Compound & Space group & Case & Functional & Remark & Result \\
\hline
NbAl₃ intermetallic & I4/mmm & In diffusion via vacancies, on Al's site, paired with a vacancy of Al & optB86b-vdW on r2SCAN geometries & the same calculation in r2SCAN missed its lab check & diffusion activation energy at constant vacancy concentration 0.69 eV \\
GaAl3P4 & P-43m & interstitial Si, an ordered alloy & r2SCAN with HSE06 band edges & a lower state may be missing; a charge may not be stable; a further charge may be stable & lowest stable charge state q -1 e \\
initially clean Mo(110) with 3.6 N atoms added per nm² & - & recoil ejection of MoN from the surface, kick along the outward normal to the group MoN as a whole with ligands that it shared with its neighbours, which has 10 Mo-Mo and 2 N-Mo bonds to the surface and whose Mo lies 1.08 Å below the highest atom, 0.84 nm² cell at 0 K, one trajectory after a recoil of 10.93 eV & r2SCAN molecular dynamics & - & zenith angle of the direction of travel as the ejected Mo clears the surface 62 degrees; lateral kinetic energy of the Mo atom as it clears the surface 0.54 eV; substrate kinetic energy as the molybdenum atom escapes from the surface 1.67 eV; displacement of the most displaced slab atom as the molybdenum atom clears the surface 2.77 angstrom \\
InGaZnO₄ (amorphous, surface OH: 6.9 nm⁻²) & - & band of the bend of OH bonded to two Zn (mixed with the twist of SiH2 bonded to two O; torsion of OH bonded to Si; the higher in wavenumber of 2 such; one mode per cell) at the reacting site after the step O-SiH2(NEt2)* + H2O → O-SiH2(OH)* + HNEt2 (earlier: SiH2(NEt2)2 binds at O-H and loses NEt2 as HNEt2), 1.2 nm² cell & DFT-PBEsol & such values missed their lab check in r2SCAN+rVV10; one small patch, and a learned potential made the glass; the product may have lower forms & harm. freq. 812 cm-1 \\
the reaction Ir(cyclo[CCHCHCHCH])* → Ir* + cyclo[CCHCHCHCH]* on Si-terminated IrSi(011) (axes b < a < c) precovered with 15.3 Si per nm² & - & 1.57 nm² cell & RPBE//rev-vdW-DF2 & an adsorbed state may be short-lived; the saddle has no imaginary mode on a rigid slab; the layer is metastable & activation barrier relative to the adsorbed reactant 1.18 eV \\
Si-centred dangling bond with three O neighbours near the interface between nitrided SiO₂ and Si₀.₇₅Ge₀.₂₅(110) strained to Si & - & 6.1 Å into the amorphous SiO2 from interface 1, total charge 0, reaction: Si• + HF → Si-F + H & hybrid DFT (HSE06) & one path at one site in one model; the released atom ends up bonded, not free; the reactants have a lower arrangement; not checked against measurements & ΔEIS vs. DB⁰ + HF(g) -0.15 eV \\
SrTiO₃ (perovskite, 8 f.u. cell, 6 Ba in place of Sr, 6 Hf in place of Ti) & - & one quasi-random cell, stress-free, space group Cm, pseudocubic axes a ≤ b ≤ c & DFT-PBEsol & the same calculation in r2SCAN+rVV10 missed its lab check; the cell is polar, so this may be a frozen ferroelectric's response; omits the quantum motion that keeps real SrTiO3 non-polar & frequency of the soft mode polarized along a 157 cm-1; frequency of the b-polarised soft phonon 157 cm-1; soft-mode wavenumber along c 65 cm-1; fraction of the a-axis ionic permittivity due to the soft mode 0.11; soft-mode fraction of the ionic dielectric constant along b 0.11; soft-mode fraction of the ionic dielectric constant along c 0.19 \\
dissociation of SiH₃CH₃* into SiH₂CH₃* and H* on the Si-terminated C54 TiSi₂(111) surface precovered with 5.9 I atoms/nm² & - & 1.36 nm² cell & r2SCAN+rVV10//rev-vdW-DF2 & the same calculation in rev-vdW-DF2 missed its lab check on clean surfaces' barriers; the layer has a lower arrangement that the search missed; the layer rearranges into a higher form than its reference, and a lower one may exist & activation barrier relative to the adsorbed reactant 0.73 eV; transition-state level on the energy profile, with the gas-phase reactant as zero 0.44 eV \\
c-BN & - & H interstitial adjacent to N-site S, in its lowest form at each charge & DFT (r2SCAN) & not checked against measurements & relaxation volume in charge state 0 13.1 Å3; dE_f/dε for biaxial strain in the (001) plane, tension positive, q = 0 -504 meV/%; strain derivative of the defect formation energy for uniaxial stress along [110] (tensile strain positive), charge state 0, minimum over defect orientations -254 meV/%; highest slope of formation energy vs. tensile strain among defect orientations, uniaxial stress along [110], charge 0 -253 meV/% \\
non-crystalline In-Ga oxide of metal composition In:Ga = 1:2 & - & O atom (bonded to 3 Ga at 1.89 to 1.96 Å), defect-free, quenched sample 4 & r2SCAN with semicore states & such values missed their lab check; a learned potential made the glass & C_Q(¹⁷O) 5.89 MHz \\
ordered Hf₀.₅Zr₀.₅O₂ & Pc & vacant O site adjacent to Hf-site Si, polar orthorhombic phase, Hf and Zr in alternate (001) planes, charge -1, spin 1/2, on the O site with 2 Hf and 1 Zr at a mean 2.11 Å, about C1 symmetry, nucleus: Zr with 7 O at 2.09 to 2.29 Å, 3.12 Å from the atom with the most spin & r2SCAN on HSE06 geometries & the isotropic part lacks core polarization; in a test radical the isotropic part was over 25% off the all-electron value & ⁹¹Zr anisotropic hyperfine coupling constant b (A∥ = a + 2b) -3.99 MHz \\
α-GaN & - & vacant Ga site adjacent to Ga-site In, charge -1, spin 1, about Cs symmetry, nucleus: Ga with 4 N at 1.85 to 1.98 Å, 3.3 Å from the atom with the most spin, mean of 2 alike & DD-PBE0 on HSE06 geometries & - & ⁶⁹Ga quadrupolar coupling constant CQ -25.4 MHz; ∫(ρ↑ − ρ↓) dV over the atom's Voronoi cell -0.001 electrons \\